Computed values

Li4UO5 [I4/m, no. 87], +1.5% equibiaxial strain in (001); HSE06; lowest optical phonon at the zone centre (negative if imaginary) 118.5 cm⁻¹
Co4CuIn3 [P3m1, no. 156]; MACE-MPA-0 (machine-learned potential); volume 15.5 Å³ per atom